DFT results

orthorhombic V3O4F2 in Pmn2_1, No. 31; r2SCAN+U; ρ: 4.46 g/cc; ΔE vs. competing phases: 16 meV atom⁻¹
orthorhombic CBTSe (BaCu2SnSe4) in Ama2, No. 40; r2SCAN+rVV10; ρ: 5.56 g/cc; ΔE vs. competing phases: 4 meV atom⁻¹; atomization energy per atom: 3.97 eV/atom [lab value: density = 5.555 g/cm³ (orthorhombic, X-ray density)]
cubic Sm2TlTe in Fm-3m, No. 225; DFT-HSE06; ρ: 9.16 g/cc; ΔE vs. competing phases: 358 meV atom⁻¹
trigonal manganese antimonate (MnSb2O6) in P321, No. 150; r2SCAN+U; ρ: 6.13 g/cc; ΔE vs. competing phases: -39 meV atom⁻¹
orthorhombic SrIrIn4 in Pmma, No. 51; DFT-r2SCAN; ρ: 8.44 g/cc; ΔE vs. competing phases: -23 meV atom⁻¹; atomization energy per atom: 3.57 eV/atom; DOS at E_F: 0.23 per eV per atom
Zr3BiTe in P21/m; r2SCAN+rVV10; ρ: 8.25 g/cc; ΔE vs. competing phases: 20 meV atom⁻¹; atomization energy per atom: 5.28 eV/atom; DOS at E_F: 0.57 per eV per atom
orthorhombic Y2ZnTe in Cmcm, No. 63; optB86b-vdW; ρ: 5.91 g/cc; ΔE vs. competing phases: 21 meV atom⁻¹; DOS at E_F: 0.85 per eV per atom
tetragonal TlICl4 in I4/mcm, No. 140; DFT-r2SCAN; ρ: 3.95 g/cc; ΔE vs. competing phases: 24 meV atom⁻¹; atomization energy per atom: 2.05 eV/atom
hexagonal Mg2Pt3O8 in P6_3mc, No. 186; DFT-r2SCAN; ρ: 8.57 g/cc; ΔE vs. competing phases: 25 meV atom⁻¹; atomization energy per atom: 4.67 eV/atom
trigonal TbCrTeO6 in P-31c, No. 163; r2SCAN+U; ρ: 6.48 g/cc; ΔE vs. competing phases: -12 meV atom⁻¹
rucklidgeite (PbBi2Te4) in R-3m, No. 166; vdW-DF3-opt2; ρ: 7.83 g/cc; ΔE vs. competing phases: -4 meV atom⁻¹ [lab value: density = 7.93 g/cm³ (trigonal, X-ray density)]
trigonal LiMgAlF6 in P321, No. 150; r2SCAN+rVV10; ρ: 3.23 g/cc; ΔE vs. competing phases: -15 meV atom⁻¹; atomization energy per atom: 5.15 eV/atom
orthorhombic Sc3BO6 in Pnma, No. 62; r2SCAN+rVV10; ρ: 3.73 g/cc; ΔE vs. competing phases: 35 meV atom⁻¹; atomization energy per atom: 7.17 eV/atom
monoclinic LaMo5O8 in P2_1/c, No. 14; DFT-PBEsol; ρ: 7.80 g/cc; ΔE vs. competing phases: -79 meV atom⁻¹; DOS at E_F: 0.33 per eV per atom
Zr6Rh7Al16 in Fm-3m; DFT-r2SCAN; ρ: 6.11 g/cc; atomization energy per atom: 5.37 eV/atom; DOS at E_F: 0.488 per eV per atom
MgVO2 in R-3m; r2SCAN+U; ρ: 4.61 g/cc; ΔE vs. competing phases: -1 meV atom⁻¹
Cd2ZnSe3 in Imm2; r2SCAN+rVV10; ρ: 5.56 g/cc; ΔE vs. competing phases: 8 meV atom⁻¹; atomization energy per atom: 2.83 eV/atom
hexagonal ZnSc3N2 in P6_3/mmc, No. 194; DFT-r2SCAN; ρ: 4.42 g/cc; ΔE vs. competing phases: 97 meV atom⁻¹; atomization energy per atom: 5.35 eV/atom; DOS at E_F: 0.50 per eV per atom
monoclinic Cd3Ni3(AsO4)4 in P2_1/c, No. 14; r2SCAN+U; ρ: 5.30 g/cc; ΔE vs. competing phases: 35 meV atom⁻¹
monoclinic In3Se2S2 in C2/m, No. 12; r2SCAN+rVV10; ρ: 5.33 g/cc; ΔE vs. competing phases: 66 meV atom⁻¹; atomization energy per atom: 3.43 eV/atom
orthorhombic MgSn2O5 in Cmcm, No. 63; DFT-r2SCAN; ρ: 5.46 g/cc; ΔE vs. competing phases: 57 meV atom⁻¹; atomization energy per atom: 4.90 eV/atom
hexagonal YMn6Sn4Ge2 in P6/mmm, No. 191; DFT-r2SCAN; ρ: 7.41 g/cc; ΔE vs. competing phases: 11 meV atom⁻¹; atomization energy per atom: 3.65 eV/atom; DOS at E_F: 0.52 per eV per atom
stranskiite (CuZn2(AsO4)2); r2SCAN+U; ρ: 5.03 g/cc; ΔE vs. competing phases: -16 meV atom⁻¹ [lab value: density = 5.1 g/cm³ (stranskiite, single crystal, from X-ray cell)]
MnIr2 in Immm; DFT-r2SCAN; ρ: 17.60 g/cc; ΔE vs. competing phases: 95 meV atom⁻¹; atomization energy per atom: 6.06 eV/atom; DOS at E_F: 0.85 per eV per atom
rhombohedral Ba4O3 in R-3m, No. 166; vdW-DF3-opt2; ρ: 5.54 g/cc; ΔE vs. competing phases: 43 meV atom⁻¹; DOS at E_F: 0.43 per eV per atom
MoPt4 in Immm; DFT-r2SCAN; ρ: 19.13 g/cc; ΔE vs. competing phases: 35 meV atom⁻¹; atomization energy per atom: 5.91 eV/atom; DOS at E_F: 0.81 per eV per atom
monoclinic Ag2NiGeO4 in P2/m, No. 10; r2SCAN+U; ρ: 7.19 g/cc; ΔE vs. competing phases: -37 meV atom⁻¹
BaSr11Al4O16F4 in P422; r2SCAN+rVV10; ρ: 5.03 g/cc; ΔE vs. competing phases: 1 meV atom⁻¹; atomization energy per atom: 5.86 eV/atom
rhombohedral ScSbSe2 in R-3m, No. 166; r2SCAN+rVV10; ρ: 5.11 g/cc; ΔE vs. competing phases: 174 meV atom⁻¹; atomization energy per atom: 4.22 eV/atom; DOS at E_F: 0.18 per eV per atom
Pr3Pd7As4 in C2/m; DFT-r2SCAN; ρ: 9.24 g/cc; ΔE vs. competing phases: 8 meV atom⁻¹; DOS at E_F: 0.41 per eV per atom
tetragonal Pr4SnTe3 in I4/mmm, No. 139; DFT-r2SCAN; ρ: 6.64 g/cc; ΔE vs. competing phases: -3 meV atom⁻¹; DOS at E_F: 0.42 per eV per atom
rhombohedral Lu3GaO6 in R-3, No. 148; DFT-r2SCAN; ρ: 8.99 g/cc; ΔE vs. competing phases: 27 meV atom⁻¹; atomization energy per atom: 6.69 eV/atom